Calculated properties

Compound  Case  Method  Remark  Result
(100)-oriented Si$_{0.5}$Ge$_{0.5}$ with every surface dimer passivated as Si–OH and Ge–H, on alternate sides of the dimer row  etch step (*Ge)(*GeH)(*Si)Si(OH) + HF(g) → (*GeH)(*Si)SiF(OH) + *GeH (HF breaking the Si-Ge back bond), 1.22 nm² surface cell, reaction at Si breaking its 2.39 Å bond, initial-state bond distances 1.66 Å (O), 2.36 Å (Si), 2.39 Å (Ge) and 2.47 Å (Ge)  RPBE//r2SCAN+rVV10  r2SCAN+rVV10 missed its lab check on barriers; one random arrangement of the alloy  forward barrier from the adsorbed state 1.67 eV; ΔE$_{TS}$ vs. isolated reactants 1.35 eV; reverse barrier 1.55 eV
α-cristobalite SiO$_{2}$(101) surface with a single-silanol density of 4.9 nm⁻²  reaction O-SiCl3* + H2O → O-SiCl2(OH)* + HCl (co-reactant's ligand exchange; following O-H* + SiCl4 → O-SiCl3* + HCl; the grafted Si is bonded to one O of the surface), surface cell area 1.63 nm²  rev-vdW-DF2//r2SCAN+rVV10  r2SCAN+rVV10 missed its lab check on barriers; a higher saddle may lie on the way  E$_{a}$ (relative to the adsorbed state) 0.75 eV; energy of the transition state above the separated reactants 0.06 eV; E$_{b}$,rev referenced to the adsorbed products 0.82 eV
amorphous Al$_{2}$O$_{3}$ surface with an OH density of 7.2 nm⁻²  reaction Mo(NMe2)4 → Mo(NMe2)3* + NMe2* (with one of the surface's OH pulled off it and onto the Mo in the product's settled form, so that the unit has no bond to the surface; Mo(NMe2)4 = tetrakis(dimethylamido)molybdenum), 1.11 nm² surface unit cell  optB88-vdW//r2SCAN+rVV10  r2SCAN+rVV10 missed its lab check on barriers; a higher saddle may lie on the way; a lower, reacted state exists; a structure isn't fully relaxed; crowded by its periodic images; one patch of a glass that a learned potential made; other bonds change too; the slab has a lower form  activation energy E$_{a}$ referenced to the adsorbed state 1.43 eV
hydroxylated monoclinic ZrO2(001), with 7.5 bridging OH per nm²  reaction O-Hf(NMe2)3* + H2O → O-Hf(NMe2)2(OH)* + HNMe2 (co-reactant's ligand exchange; following O-H* + Hf(NMe2)4 → O-Hf(NMe2)3* + HNMe2; the grafted Hf is bonded to two O and one OH of the surface), 1.07 nm² cell  rev-vdW-DF2//r2SCAN+rVV10  r2SCAN+rVV10 missed its lab check on barriers  transition-state energy relative to an intermediate 0.29 eV; energy of the transition state above the separated reactants -0.79 eV; E$_{a}$,rev (from an intermediate) 0.45 eV; overall barrier height, largest energy difference between any state and a later, higher one, counting desorption 0.94 eV
otherwise clean GaN(10-10)  reaction Ga(CH3)2* → GaCH3* + CH3* (decomposition of an adsorbed fragment; the group's CH3 moves to a surface Ga atom that is three or more bonds from its site, and its Ga atom bonds to a surface N atom that is two bonds from its site) at two bonded surface atoms (Ga-H and N-Ga(CH3)2), 1.32 nm² cell  ωB97M-V//r2SCAN+rVV10  r2SCAN+rVV10 missed its lab check on barriers  forward activation energy 0.24 eV; reverse barrier 0.40 eV
mono-H-terminated Si(111), one H per top-layer Si  etch step (*Si)GeCl3 + H(g) → *Si• + GeHCl3(g) (H• breaking the last Ge-Si back bond, from the Ge side), surface unit cell of 1.15 nm²  rev-vdW-DF2//r2SCAN+rVV10  r2SCAN+rVV10 missed its lab check on barriers; its electronic state is in doubt; semilocal DFT tends to lower or remove radicals' barriers; the saddle covers only a later part of the step  forward activation energy, relative to the initial state (IS) 0.25 eV; maximum energy climb along the path through desorption, from any state to a later one 0.34 eV
amorphous TiO2 substrate (OH coverage 4.1 nm⁻²) on which Mo(CO)6 has reacted to give surface-bound Mo(CO)5 and free CO  reaction Mo(CO)5* + H2 → Mo(CO)4(H2)* + CO, 1.46 nm² surface unit cell  r2SCAN+rVV10  not checked against measurements; one patch of a glass that a learned potential made; the ligand could probably leave far faster unaided  activation energy E$_{a}$ referenced to the adsorbed state 1.18 eV; saddle-point energy relative to the isolated reactants 1.10 eV
β-Si$_{3}$N$_{4}$(0001) with a mixed termination of 6.0 OH nm⁻² and 6.0 NH nm⁻²  etch step (*N)SiF3 + HF(g) + H2O(g) → *NH + H2O(g) + SiF4(g) (HF breaking the last Si-N back bond, with H2O as the proton's relay; once the site has reacted with 2 HF), 1.50 nm² supercell  RPBE//r2SCAN+rVV10  r2SCAN+rVV10 missed its lab check on barriers; the surface is metastable, as it has a lower form  forward barrier from the adsorbed state 1.49 eV; ΔE$_{TS}$ vs. isolated reactants 0.97 eV; reverse activation barrier with respect to the adsorbed final state 2.23 eV
Cl-covered Ge(111)  reaction SiH4(g) + Cl* → SiH3* + HCl(g) (exchange with a surface group; the two bonds swap partners) at a surface Ge atom, 1.25 nm² cell  r2SCAN+rVV10  not checked against measurements  E$_{a}$ (relative to the adsorbed state) 2.41 eV; energy of the transition state above the separated reactants 2.28 eV; E$_{b}$,rev referenced to the adsorbed products 2.31 eV; overall barrier height, largest energy difference between any state and a later, higher one, counting desorption 2.41 eV
bare Ru(0001) surface  reaction iPrOH → OiPr* + H* (by O-H scission; iPrOH = isopropanol), 1.01 nm² surface unit cell  RPBE//r2SCAN+rVV10  r2SCAN+rVV10 missed its lab check on barriers  activation energy E$_{a}$ referenced to the adsorbed state 0.88 eV; saddle-point energy relative to the isolated reactants 0.91 eV
bare amorphous HfO$_{2}$ surface  ligand transfer O* + Hacnac → O-H* + acnac* (acnac = 4-iminopent-2-en-2-olate), which hands acnac to a top Hf atom (originally bonded to 5 O), surface unit cell of 1.19 nm²  ωB97M-V//r2SCAN+rVV10  not checked against measurements; one patch of a glass that a learned potential made  activation energy E$_{a}$, referenced to the adsorbed state 0.49 eV; ΔE$_{TS}$ (relative to the separated reactants) -2.08 eV; reverse barrier 0.09 eV
fluorinated wurtzite ZnO(10$\bar{1}$0) with 11.9 F/nm²  ligand transfer F* + SiCl4 → Cl* + SiFCl3, which hands Cl to a top Zn atom (originally bonded to 4 F and 1 O; already with 1 Cl in place of as many F), surface unit cell of 1.34 nm²  RPBE//r2SCAN+rVV10  r2SCAN+rVV10 missed its lab check on barriers; the surface is metastable, as it has a lower form  activation energy E$_{a}$, referenced to the adsorbed state 0.79 eV; ΔE$_{TS}$ (relative to the separated reactants) 1.26 eV; reverse barrier height referenced to the adsorbed products 1.61 eV; maximum energy climb along the path through desorption, from any state to a later one 1.26 eV
SnF4(001)  ligand transfer F* + SiHCl(CH3)2 → Cl* + SiHF(CH3)2, which hands Cl to a top Sn atom (originally bonded to 6 F), 1.65 nm² cell  rev-vdW-DF2//r2SCAN+rVV10  r2SCAN+rVV10 missed its lab check on barriers; a higher saddle may lie on the way  activation energy E$_{a}$, referenced to the adsorbed state 0.77 eV; ΔE$_{TS}$ (relative to the separated reactants) 0.15 eV; reverse barrier height referenced to the adsorbed products 1.24 eV
GaAs(001)-β2(2×4), clean  reaction Zn(CH3)2(g) → ZnCH3* + CH3* (dissociative adsorption) at the two atoms of one dimer (bare As and bare As), outermost-layer dimer, 2.55 nm² slab cell  ωB97M-V//r2SCAN+rVV10  r2SCAN+rVV10 missed its lab check on barriers; a lower path may exist  E$_{a}$ (relative to the adsorbed state) 1.94 eV; energy of the transition state above the separated reactants 1.46 eV; reverse barrier 2.26 eV; overall activation energy, largest rise from any state to a later one 1.94 eV
clean TiN(100) surface  reaction SiH3(nBu) → C4H11Si* + H* (by C-H scission, with the H going to the surface's N; SiH3(nBu) = butylsilane), 1.16 nm² surface unit cell  RPBE//r2SCAN+rVV10  r2SCAN+rVV10 missed its lab check on barriers  activation energy E$_{a}$ referenced to the adsorbed state 1.66 eV; saddle-point energy relative to the isolated reactants 2.19 eV
amorphous InGaZnO$_{4}$ surface with an OH density of 6.9 nm⁻²  reaction O-H* + O-SiH3* → (O)2SiH2* + H2 (later ligand exchange; following O-H* + SiH3(NiPr2) → O-SiH3* + HNiPr2; the grafted Si is bonded to one O of the surface), surface cell area 1.16 nm²  r2SCAN+rVV10  this method missed its lab check on barriers; a higher saddle may lie on the way; may be largely strain; one patch of a glass that a learned potential made  forward activation energy 1.13 eV; E$_{b}$,rev referenced to the adsorbed products 1.96 eV